Simulation summary

clean strained Ge(001)-(2×1), ε∥ = −3.0%, neutral Al atom on Ge's site, surface cell area 1.20 nm² / r2SCAN+rVV10 (remark: this method missed its lab check) / layer-9-to-top-layer segregation energy, negative values favour segregation: -0.33 eV / segregation energy from the ninth to the second atomic layer, negative if favourable: -0.07 eV / layer-9-to-layer-3 segregation energy, inter-row position, negative values favour segregation: -0.21 eV / energy change on moving the atom from the ninth to the third layer, beneath a dimer row: -0.15 eV / segregation energy from layer 9 to layer 4 (between dimer rows), negative if favorable: -0.08 eV / E(layer 4, under a dimer row) − E(layer 9): 0.06 eV
amorphous 1:4:1 indium-gallium-zinc oxide, O atom (bonded to 3 Ga; 2.33 Å from the defect) at interstitial H (charge -1; as H on metal; nearest metals Ga at 1.8 Å, In at 1.9 Å, Ga at 2.2 Å, Ga at 3.2 Å and Ga at 3.3 Å) / HSE06 on r2SCAN geometries (remark: such values missed their lab check; a learned potential made the glass; usually not the lowest form at this charge; includes a lasting rearrangement of the glass) / ¹⁷O quadrupole coupling constant (C_Q): 5.75 MHz
H-terminated Si(100)-(2×1) (one H per dimer atom), Sb atom (in C4H10O2Sb; bonded to 2 O, and to Si of the surface) of the adsorbed product of the step Si-H* + Sb(OEt)3 → Si-Sb(OEt)2* + EtOH, at a coverage of 0.85/nm² / r2SCAN ΔSCF on r2SCAN+rVV10 geometries (remark: its lab check passed, but had no case like this; its calibration, in a metal, may not carry over; the product may have lower forms; less sure, as electrons probably drifted into a level that the hole pulls down) / Sb 3d5/2 BE (vs. E_vac of the adsorbate-free surface, one-point calibration to experiment): 533.89 eV
aqueous acid attack by H3O⁺ on cluster-modeled SiO2 (SiF3-OSiH3) with hydrolytic Si-O bond rupture, microsolvated by 2 extra waters, 1 mol/L etchant, associative route / LC-ωPBE-D3(BJ)/SMD//B3LYP-D4 (remark: this method missed its lab check; probably too high, as the hydronium must stay beside the bond) / G(reactant complex) − G(separated reactants) at 25 °C: 30.5 kJ mol⁻¹ / free energy of intermediate 1 (adduct) at 25 °C with respect to the separated reactants: 58.4 kJ mol⁻¹ / relative Gibbs energy of TS2 (2 H transfers, 25 °C, separated reactants = 0): 65.0 kJ mol⁻¹ / free energy of intermediate 2 (an adduct) with respect to the isolated reactants at 25 °C: 64.0 kJ mol⁻¹ / ΔGPC relative to isolated reactants (T = 25 °C): 51.9 kJ mol⁻¹
HZO (P21, No. 4), Re substituting for Hf, alloy with an ordered atomic arrangement / DD-RSH-CAM (remark: spin-orbit coupling matters here, and is left out; less sure for a partly filled d or f shell; an unsure finite-size correction) / transition level ε(3-/5-) measured from the VBM: 5.75 eV / transition level ε(3-/5-) measured down from the CBM: 0.97 eV
6-cation-layer CeO2(111) slab (fluorite, Fm-3m) in vacuum, 2 La_Ce and 1 V_O in a bare 1×2 cell of 102 Å², dopants in the first subsurface cation layer / one-shot HSE06 on r2SCAN+rVV10 orbitals and geometries (remark: not checked against measurements; the k-mesh can miss a band edge) / ionisation energy at the face closer to the dopants: 6.75 eV / ionisation potential of the surface furthest from the dopants: 7.18 eV
HfSiO4 (I41/amd), P on Si's site next to P on Si's site, charge +1, spin 1/2, about C1 symmetry, nucleus: P with 4 O at 1.54 Å, part of the defect, 3.47 Å from the atom with the most spin / PBEsol on HSE06 geometries (remark: this charge is never the stable one) / net unpaired spin inside the atomic Voronoi polyhedron: 0.003 electrons
AlH2(CH3) on the Al/Ru-terminated (110) surface of RuAl / r2SCAN+rVV10//rev-vdW-DF2 (remark: the same calculation in rev-vdW-DF2 missed its lab check on binding energies; a bond is so stretched that an adsorbate may be little more than its pieces; the slab's lower magnetic state isn't used) / ΔG of adsorption at 200 °C and a pressure of 10 Pa, harmonic adsorbate model: -3.21 eV / ΔG of adsorption at 300 °C and a pressure of 10 Pa, harmonic adsorbate model: -2.96 eV / ΔG of adsorption at 400 °C and a pressure of 10 Pa, harmonic adsorbate model: -2.73 eV